DFT results

| Compound | Space group | Case | Theory | Remark | Result |
|---|---|---|---|---|---|
| hydrogen interstitial defect in a-In-Zn-O, In/Zn = 1/5 | - | - | HSE06 (relaxed in HSE06) | a learned potential made the glass; not checked against measurements; the RPA puts such levels lower in energy | sample-to-sample spread (1σ) in the +1/-1 transition level, with each charge at its most stable site and only the hydride form at charge -1 0.19 eV |
| N,N'-dimethylacetamidinate on CoAl(110) with mixed Al–Co termination | - | 1.6 nm² cell, Me-amd: N,N'-dimethylacetamidinate | rev-vdW-DF2 | not checked against measurements; the surface itself rearranges; a forced packing, past saturation; the program warned about an electronic state | average formation energy ΔE_form per adsorbed species at 4.4 adsorbates/nm², with gaseous CH4, NH3 and H2 as references 3.92 eV |
| fluorinated β-Ga2O3(010), with 11.6 F per nm² | - | ligand transfer F* + SiHCl(CH3)2 → Cl* + SiHF(CH3)2, which hands Cl to a top Ga atom (originally bonded to 3 F and 2 O), 1.37 nm² cell | r2SCAN+rVV10 | this method missed its lab check on barriers; includes a rearrangement after desorption; the surface is metastable, as it has a lower form | overall barrier height with desorption, max(E_j − E_i) for state j after state i 0.54 eV |
| dissociative electron capture by gaseous WF2(NH2) to give WF(NH2)⁻ and atomic fluorine | - | - | CCSD(T)//ωB97X-D3(BJ) | not checked against measurements; a ground state's spin is unsure | E_th (thermochemical, 0 K) 4.79 eV |
| diamond cubic Si | Fd-3m, No. 227 | N–O complex (N_i–O_i), charge +1, Cs symmetry, local vibrational mode: the 2nd highest of 6 | HSE06 at r2SCAN's lattice | - | harmonic frequency calculated in the 64-atom host supercell with one k-point 831 1/cm |
| Nb–Pd pair (neutral atoms, isolated) | - | ΔE = E_pair − ΣE_atom, lowest electronic state identified | scalar-relativistic r2SCAN | not checked against measurements | interaction energy at a separation of 0.3 Å 11101.2 eV; interaction energy at a separation of 0.35 Å 7610.8 eV; interaction energy at a separation of 0.4 Å 5306.1 eV; interaction energy at a separation of 0.45 Å 3739.7 eV; interaction energy at a separation of 0.5 Å 2723.8 eV; interaction energy at a separation of 0.6 Å 1552.7 eV |
| cubic CaF2 | - | Mg at an interstitial site, chemical potentials referenced to the elemental phases | r2SCAN with HSE06 band edges | a lower state may be missing; not checked against measurements | formation energy ΔE_f with the Fermi level at the center of the bandgap -1.07 eV; favored charge state for the Fermi level at the gap center 2 e |
| reaction Bi(OH)3(g) + e⁻ → Bi(OH)2⁺(g) + OH(g) + 2e⁻ | - | - | r2SCAN-D4//ωB97X-D3(BJ) | not checked against measurements | E_th (thermochemical, 0 K) 10.84 eV |
| gas-phase reaction GeH3Ph → GeH2 + C6H6 | - | - | ωB97M-V//PBE0-D3(BJ) | not checked against measurements | one-step activation enthalpy at 298 K 239.4 kJ mol⁻¹; single-step Gibbs free energy barrier at 298 K and 1 bar 241 kJ mol⁻¹; single-step Gibbs free energy barrier at 500 K and 1 bar 242 kJ mol⁻¹; single-step Gibbs free energy barrier at 700 K and 1 bar 242 kJ mol⁻¹ |
| Si0.5Ge0.5(100), with OH on each dimer's Si and H on its Ge, on alternate sides of the row | - | etch step (*Ge)(*GeH)(*Si)Si(OH) + H2O(g) → (*GeH)(*Si)Si(OH)2 + *GeH (H2O breaking the Si-Ge back bond), at the Si that starts bonded to O at 1.66, Si at 2.36, Ge at 2.39 and Ge at 2.47 Å, whose 2.39 Å bond breaks, 1.22 nm² cell | transition-state theory on rev-vdW-DF2//r2SCAN+rVV10 | r2SCAN+rVV10 missed its lab check on barriers; one random arrangement of the alloy | log₁₀ of the barrier-crossing rate (s⁻¹ per free site) from the gas phase at 25 °C and 1 Torr -13.0; log₁₀ of the barrier-crossing rate (s⁻¹ per free site) from the gas phase at 250 °C and 1 Torr -6.9; log₁₀ of the barrier-crossing rate (s⁻¹ per free site) from the gas phase at 600 °C and 1 Torr -3.6; decadic logarithm of the barrier-crossing rate constant in s⁻¹ from the adsorbed state at 25 °C -12.2; decadic logarithm of the barrier-crossing rate constant in s⁻¹ from the adsorbed state at 250 °C -1.9; decadic logarithm of the barrier-crossing rate constant in s⁻¹ from the adsorbed state at 600 °C 3.6 |
| aqueous oxidation of the Si-H bond of Si(SiH3)(NH2)(OH)-H (a cluster model of silicon with nitrogen) by peracetic acid | - | 1 M etchant, +3 explicit H2O, multi-step oxidation | ωB97M-V/SMD//B3LYP-D4 | this method missed its lab check | reactant-complex free energy at 25 °C, referenced to the free reactants 28.4 kJ mol⁻¹; ΔG of TS1 for Si-O bond formation at 25 °C with respect to the separate reactants 35.1 kJ mol⁻¹; Gibbs free energy change for forming the intermediate adduct from the separated reactants at 25 °C -9.6 kJ mol⁻¹; Gibbs energy at 25 °C of the 2nd TS (forming bond H–O, breaking bonds Si–H and O–O) minus that of the separated reactants 46.7 kJ mol⁻¹; ΔG_PC relative to isolated reactants (T = 25 °C) -457.9 kJ mol⁻¹ |
| the reaction Co(CO)3(NO)* → Co(CO)3* + NO* on Si-terminated CoSi2(111) | - | - | RPBE//rev-vdW-DF2 | this method puts whole depositions too far uphill | reaction energy E_rxn, non-interacting separate adsorbates -0.56 eV |
| La2O3 | P-3m1, No. 164 | A-type structure, in tension along [10-10], other stresses relaxed | r²SCAN | - | transverse strain ε_[-12-10] under an applied tensile strain of 1% -0.6 %; transverse strain ε_[-12-10] under an applied tensile strain of 2.5% -1.5 %; transverse strain ε_[-12-10] under an applied tensile strain of 5% -2.8 %; transverse strain ε_[-12-10] under an applied tensile strain of 7.5% -4.0 %; transverse strain ε_[-12-10] under an applied tensile strain of 10% -5.1 %; transverse strain ε_[-12-10] under an applied tensile strain of 12.5% -6.0 % |
| amorphous oxide of In and Ga in the atomic ratio 1:2 | - | Ga atom (neighbours O at 1.79, 1.83 and 1.88 Å; nearest metal Ga at 2.85 Å; 1.74 Å from the defect) at an O vacancy (charge +1; the missing O was bonded to 2 Ga; nearest metals Ga at 1.7 Å, Ga at 1.9 Å, Ga at 2.6 Å, In at 3.3 Å and In at 3.6 Å) | r²SCAN | not checked against measurements; a learned potential made the glass; this method's Ga and In couplings were 30 to 70% too small in two measured radicals; the isotropic part lacks core polarization; this form is never the stable one in HSE06 | ⁶⁹Ga isotropic HFC constant 668 MHz; principal value of A(⁶⁹Ga) with the smallest magnitude 612 MHz; ⁶⁹Ga hyperfine tensor eigenvalue of second-largest magnitude 619 MHz; largest-magnitude ⁶⁹Ga A-tensor principal component 772 MHz |
| amorphous oxide of In and Ga in the atomic ratio 2:1 | - | In atom (neighbours O at 2.09, 2.14, 2.18, 2.26 and 2.31 Å; nearest metal Ga at 3.18 Å; 2.24 Å from the defect) at an O vacancy (charge +1; the missing O was bonded to 2 In and 1 Ga; nearest metals Ga at 1.8 Å, In at 2.2 Å, In at 2.6 Å, In at 3.2 Å and In at 3.4 Å) | r²SCAN | a learned potential made the glass; it may ionize in a larger cell; this form is never the stable one in HSE06 | atomic s spin population ρ_s in the PAW sphere 0.026 electrons; n_p↑ − n_p↓ within the atomic PAW sphere 0.019 electrons; d component of the site-projected spin magnetisation (PAW sphere) 0.008 electrons |
| InGaZnO4 (amorphous, low density, 4.75 g/cm³) | - | In atom (bonded to 5 O at 2.08 to 2.31 Å), pristine, quenched model 4 | HSE06 on r2SCAN geometries | such values missed their lab check, which had only other elements; a learned potential made the glass | ¹¹⁵In nuclear quadrupole coupling constant (C_Q) 302 MHz |